First-principles data

r²SCAN+SOC gives Ru2In3Pb (No. 53) an atomic volume of 21.6 Å³/atom.